Calculated properties

Crystal	Method	Remark	Result
a single Ga adatom on Pt(111)	transition-state theory on RPBE with r²SCAN+rVV10's prefactor	the same calculation in r2SCAN+rVV10 missed its lab check on barriers; only a scale, as the barrier is under 3 kT	hop frequency per pathway in the easiest direction at 250 °C 1.3e+11 s⁻¹; hop frequency per pathway in the easiest direction at 400 °C 2.6e+11 s⁻¹
vanadium adatom on copper (100)	transition-state theory on r²SCAN+rVV10	this method missed its lab check on barriers	hop frequency per pathway in the easiest direction at 25 °C 180000 s⁻¹; hop frequency per pathway in the easiest direction at 100 °C 5.3e+06 s⁻¹; hop frequency per pathway in the easiest direction at 250 °C 2.4e+08 s⁻¹; hop frequency per pathway in the easiest direction at 400 °C 2e+09 s⁻¹
a single In adatom on monolayer 1T-PtSe2	transition-state theory on r²SCAN+rVV10	this method missed its lab check on barriers; may depend on the cell and k-mesh	hop frequency per pathway in the easiest direction at 25 °C 2.8e+09 s⁻¹; hop frequency per pathway in the easiest direction at 100 °C 9.8e+09 s⁻¹; hop frequency per pathway in the easiest direction at 250 °C 4.2e+10 s⁻¹
isolated Au adatom on Ta(110) under 3% biaxial tensile strain	transition-state theory on PBEsol with r²SCAN+rVV10's prefactor	not checked against measurements	hop frequency per pathway in the easiest direction at 25 °C 65000 s⁻¹; hop frequency per pathway in the easiest direction at 100 °C 1.7e+06 s⁻¹; hop frequency per pathway in the easiest direction at 250 °C 6.6e+07 s⁻¹; hop frequency per pathway in the easiest direction at 400 °C 5.1e+08 s⁻¹
one adsorbed Mo atom on an Nb(100) substrate	transition-state theory on r²SCAN+rVV10	this method missed its lab check on barriers	hop frequency per pathway in the easiest direction at 25 °C 1.5e-08 s⁻¹; hop frequency per pathway in the easiest direction at 100 °C 0.00019 s⁻¹; hop frequency per pathway in the easiest direction at 250 °C 9.8 s⁻¹
one adsorbed Zr atom on an Mg(0001) substrate	transition-state theory on r²SCAN+rVV10	this method missed its lab check on barriers	hop frequency per pathway in the easiest direction at 25 °C 4.2e+10 s⁻¹
single Pt adatom on Ag(111) with both in-plane lattice constants reduced by 1.5%	transition-state theory on PBEsol with r²SCAN+rVV10's prefactor	not checked against measurements; only a scale, as the barrier is under 3 kT	hop frequency per pathway in the easiest direction at 25 °C 2.6e+11 s⁻¹; hop frequency per pathway in the easiest direction at 100 °C 3.8e+11 s⁻¹; hop frequency per pathway in the easiest direction at 250 °C 6e+11 s⁻¹; hop frequency per pathway in the easiest direction at 400 °C 7.6e+11 s⁻¹
single Ge adatom on clean NiAl(110)	transition-state theory on rev-vdW-DF2 with r²SCAN+rVV10's prefactor	the same calculation in r2SCAN+rVV10 missed its lab check on barriers	hop frequency per pathway in the easiest direction at 25 °C 6.5e+06 s⁻¹; hop frequency per pathway in the easiest direction at 100 °C 9.3e+07 s⁻¹; hop frequency per pathway in the easiest direction at 250 °C 1.9e+09 s⁻¹; hop frequency per pathway in the easiest direction at 400 °C 1e+10 s⁻¹
one adsorbed Bi atom on an Zr(0001) substrate	transition-state theory on PBEsol	the same calculation in r2SCAN+rVV10 missed its lab check on barriers; only a scale, as the barrier is under 3 kT	hop frequency per pathway in the easiest direction at 100 °C 1.2e+11 s⁻¹; hop frequency per pathway in the easiest direction at 250 °C 2.4e+11 s⁻¹; hop frequency per pathway in the easiest direction at 400 °C 3.6e+11 s⁻¹
one adsorbed Na atom on an Pd(100) substrate	transition-state theory on PBEsol	the same calculation in r2SCAN+rVV10 missed its lab check on barriers	hop frequency per pathway in the easiest direction at 25 °C 7.4e+09 s⁻¹; hop frequency per pathway in the easiest direction at 100 °C 2.3e+10 s⁻¹; hop frequency per pathway in the easiest direction at 250 °C 8.6e+10 s⁻¹
a single Au adatom on bare GaAs(110)	transition-state theory on r²SCAN+rVV10	this method missed its lab check on barriers; only a scale, as the barrier is under 3 kT	hop frequency per pathway in the easiest direction at 400 °C 1.1e+11 s⁻¹
a single Pd adatom on θ-TaN(0001), with a full layer of NH in the places of the next N	transition-state theory on r²SCAN+rVV10 with rev-vdW-DF2's prefactor	this method missed its lab check on barriers; the program warned about an electronic state; the slab's magnetism may be an artefact; an idealized termination; only a scale, as the barrier is under 3 kT	hop frequency per pathway in the easiest direction at 400 °C 7.8e+10 s⁻¹
single W adatom on the Ru_0.75Ti_0.25 top layer of Ru(0001)	transition-state theory on RPBE with r²SCAN+rVV10's prefactor	not checked against measurements; the added element's arrangement is assumed	hop frequency per pathway in the easiest direction at 25 °C 1.1e-16 s⁻¹; hop frequency per pathway in the easiest direction at 100 °C 5.7e-11 s⁻¹; hop frequency per pathway in the easiest direction at 250 °C 0.00019 s⁻¹; hop frequency per pathway in the easiest direction at 400 °C 0.78 s⁻¹
single H adatom on clean RuAl(110)	transition-state theory on r²SCAN+rVV10 with rev-vdW-DF2's prefactor	this method missed its lab check on barriers; the program warned about an electronic state; the slab's magnetism may be an artefact	hop frequency per pathway in the easiest direction at 25 °C 4.9e+06 s⁻¹; hop frequency per pathway in the easiest direction at 100 °C 1e+08 s⁻¹; hop frequency per pathway in the easiest direction at 250 °C 3.6e+09 s⁻¹; hop frequency per pathway in the easiest direction at 400 °C 2.6e+10 s⁻¹
one adsorbed Pb atom on an Rh(100) substrate	transition-state theory on r²SCAN+rVV10	this method missed its lab check on barriers; the program warned about an electronic state	hop frequency per pathway in the easiest direction at 25 °C 800 s⁻¹; hop frequency per pathway in the easiest direction at 100 °C 59000 s⁻¹; hop frequency per pathway in the easiest direction at 250 °C 8e+06 s⁻¹; hop frequency per pathway in the easiest direction at 400 °C 1.2e+08 s⁻¹
single Sb adatom on a WSe2 monolayer	transition-state theory on r²SCAN+rVV10	this method missed its lab check on barriers; only a scale, as the barrier is under 3 kT	hop frequency per pathway in the easiest direction at 25 °C 2.7e+11 s⁻¹; hop frequency per pathway in the easiest direction at 100 °C 2.9e+11 s⁻¹; hop frequency per pathway in the easiest direction at 250 °C 3.2e+11 s⁻¹; hop frequency per pathway in the easiest direction at 400 °C 3.4e+11 s⁻¹
a single Fe adatom on TiN(111), with a full layer of NH in the places of the next N	transition-state theory on RPBE	the same calculation in r2SCAN+rVV10 missed its lab check on barriers; an idealized termination; the prefactor is assumed, and may be tenfold off	hop frequency per pathway in the easiest direction at 25 °C 6.2e-06 s⁻¹; hop frequency per pathway in the easiest direction at 100 °C 0.032 s⁻¹; hop frequency per pathway in the easiest direction at 250 °C 600 s⁻¹; hop frequency per pathway in the easiest direction at 400 °C 150000 s⁻¹
single Al adatom on monolayer h-BN under 1.5% of biaxial tension	transition-state theory on HSE06//r²SCAN+rVV10 with r²SCAN+rVV10's prefactor	the same calculation in r2SCAN+rVV10 missed its lab check on barriers; only a scale, as the barrier is under 3 kT	hop frequency per pathway in the easiest direction at 25 °C 1.5e+12 s⁻¹; hop frequency per pathway in the easiest direction at 100 °C 1.7e+12 s⁻¹; hop frequency per pathway in the easiest direction at 250 °C 2e+12 s⁻¹; hop frequency per pathway in the easiest direction at 400 °C 2.1e+12 s⁻¹
single Cl adatom on a MoSe2 monolayer	transition-state theory on r²SCAN+rVV10	this method missed its lab check on barriers	hop frequency per pathway in the easiest direction at 25 °C 2.6e+08 s⁻¹; hop frequency per pathway in the easiest direction at 100 °C 1.3e+09 s⁻¹; hop frequency per pathway in the easiest direction at 250 °C 8.2e+09 s⁻¹; hop frequency per pathway in the easiest direction at 400 °C 2.3e+10 s⁻¹
one adsorbed S atom on an Au(111) substrate	transition-state theory on RPBE with r²SCAN+rVV10's prefactor	the same calculation in r2SCAN+rVV10 missed its lab check on barriers	hop frequency per pathway in the easiest direction at 25 °C 140000 s⁻¹; hop frequency per pathway in the easiest direction at 100 °C 4.8e+06 s⁻¹; hop frequency per pathway in the easiest direction at 250 °C 2.6e+08 s⁻¹; hop frequency per pathway in the easiest direction at 400 °C 2.5e+09 s⁻¹
isolated Pt adatom on Ti(0001) under 1.5% biaxial tensile strain	transition-state theory on r²SCAN+rVV10 with PBEsol's prefactor	not checked against measurements	hop frequency per pathway in the easiest direction at 25 °C 1.3e+09 s⁻¹; hop frequency per pathway in the easiest direction at 100 °C 5.9e+09 s⁻¹; hop frequency per pathway in the easiest direction at 250 °C 3.3e+10 s⁻¹; hop frequency per pathway in the easiest direction at 400 °C 8.5e+10 s⁻¹
single Co adatom on the Mo_0.75Zr_0.25 top layer of Mo(110)	transition-state theory on PBEsol with r²SCAN+rVV10's prefactor	not checked against measurements; functionals disagree on its spin; the added element's arrangement is assumed	hop frequency per pathway in the easiest direction at 25 °C 1.9e-08 s⁻¹; hop frequency per pathway in the easiest direction at 100 °C 0.00023 s⁻¹; hop frequency per pathway in the easiest direction at 250 °C 10 s⁻¹; hop frequency per pathway in the easiest direction at 400 °C 3900 s⁻¹
single Mo atom adsorbed on the pristine β-Si3N4(0001) surface	transition-state theory on rev-vdW-DF2 with r²SCAN+rVV10's prefactor	the same calculation in r2SCAN+rVV10 missed its lab check on barriers; the surface is metastable, as it has a lower form	hop frequency per pathway in the easiest direction at 25 °C 5.1e-35 s⁻¹; hop frequency per pathway in the easiest direction at 100 °C 1.4e-25 s⁻¹; hop frequency per pathway in the easiest direction at 250 °C 7.7e-15 s⁻¹; hop frequency per pathway in the easiest direction at 400 °C 7e-09 s⁻¹
single Zr adatom on clean GaN(10-10)	transition-state theory on r²SCAN+rVV10	this method missed its lab check on barriers; the adatom is metastable, as it's lower once it enters or rearranges the surface; assumes that the spin changes freely along the path	hop frequency per pathway in the easiest direction at 25 °C 1.6e-09 s⁻¹; hop frequency per pathway in the easiest direction at 100 °C 3.8e-05 s⁻¹; hop frequency per pathway in the easiest direction at 250 °C 3.7 s⁻¹; hop frequency per pathway in the easiest direction at 400 °C 2200 s⁻¹
single Nb adatom on a MoTe2 monolayer	transition-state theory on rev-vdW-DF2 with r²SCAN+rVV10's prefactor	the same calculation in r2SCAN+rVV10 missed its lab check on barriers; a closer site of lower spin may have been missed; the adatom is metastable, as it's lower once it enters or rearranges the surface	hop frequency per pathway in the easiest direction at 25 °C 2100 s⁻¹; hop frequency per pathway in the easiest direction at 100 °C 170000 s⁻¹; hop frequency per pathway in the easiest direction at 250 °C 2.7e+07 s⁻¹; hop frequency per pathway in the easiest direction at 400 °C 4.3e+08 s⁻¹
single Zn atom adsorbed on the pristine β-Mo2N(001) surface	transition-state theory on r²SCAN+rVV10 with rev-vdW-DF2's prefactor	this method missed its lab check on barriers; the slab's magnetism may be an artefact	hop frequency per pathway in the easiest direction at 25 °C 0.053 s⁻¹; hop frequency per pathway in the easiest direction at 100 °C 46 s⁻¹; hop frequency per pathway in the easiest direction at 250 °C 100000 s⁻¹; hop frequency per pathway in the easiest direction at 400 °C 7.4e+06 s⁻¹
single nickel adatom on bare WC(0001) ending in W	transition-state theory on r²SCAN+rVV10	this method missed its lab check on barriers	hop frequency per pathway in the easiest direction at 25 °C 1.7e+06 s⁻¹; hop frequency per pathway in the easiest direction at 100 °C 3.1e+07 s⁻¹; hop frequency per pathway in the easiest direction at 250 °C 8.9e+08 s⁻¹; hop frequency per pathway in the easiest direction at 400 °C 5.7e+09 s⁻¹
a single B adatom on bare ZrN(100)	transition-state theory on r²SCAN+rVV10	this method missed its lab check on barriers; the program warned about an electronic state	hop frequency per pathway in the easiest direction at 25 °C 4.5e-27 s⁻¹; hop frequency per pathway in the easiest direction at 100 °C 3.6e-19 s⁻¹; hop frequency per pathway in the easiest direction at 250 °C 3.8e-10 s⁻¹; hop frequency per pathway in the easiest direction at 400 °C 3.8e-05 s⁻¹
one adsorbed O atom on an Hf(0001) substrate	transition-state theory on RPBE with PBEsol's prefactor	the same calculation in r2SCAN+rVV10 missed its lab check on barriers; the program warned about an electronic state; the slab's magnetism may be an artefact	hop frequency per pathway in the easiest direction at 25 °C 0.59 s⁻¹; hop frequency per pathway in the easiest direction at 100 °C 260 s⁻¹; hop frequency per pathway in the easiest direction at 250 °C 270000 s⁻¹; hop frequency per pathway in the easiest direction at 400 °C 1.3e+07 s⁻¹
single Cu adatom on the Al_0.75Pd_0.25 top layer of Al(111)	transition-state theory on RPBE with r²SCAN+rVV10's prefactor	not checked against measurements; a lower route may have been missed; a lower site may have been missed; the adatom is metastable, as it's lower once it enters or rearranges the surface; the adatom is partly embedded, or the surface buckles under it; probably depends on the cell's size; the added element's arrangement is assumed	hop frequency per pathway in the easiest direction at 25 °C 470000 s⁻¹; hop frequency per pathway in the easiest direction at 100 °C 1.2e+07 s⁻¹; hop frequency per pathway in the easiest direction at 250 °C 4.8e+08 s⁻¹; hop frequency per pathway in the easiest direction at 400 °C 3.7e+09 s⁻¹
one adsorbed Pd atom on an Zn(0001) substrate	transition-state theory on r²SCAN+rVV10	this method missed its lab check on barriers; only a scale, as the barrier is under 3 kT	hop frequency per pathway in the easiest direction at 25 °C 1.9e+11 s⁻¹; hop frequency per pathway in the easiest direction at 100 °C 3.1e+11 s⁻¹; hop frequency per pathway in the easiest direction at 250 °C 5.4e+11 s⁻¹; hop frequency per pathway in the easiest direction at 400 °C 7.3e+11 s⁻¹
one H adatom on the clean monoclinic ZrO2(-111) surface	transition-state theory on r²SCAN+rVV10	this method missed its lab check on barriers; it may desorb before it hops; may depend on the cell and k-mesh	hop frequency per pathway in the easiest direction at 25 °C 8.8e-16 s⁻¹; hop frequency per pathway in the easiest direction at 100 °C 3.8e-10 s⁻¹; hop frequency per pathway in the easiest direction at 250 °C 0.0010 s⁻¹; hop frequency per pathway in the easiest direction at 400 °C 3.7 s⁻¹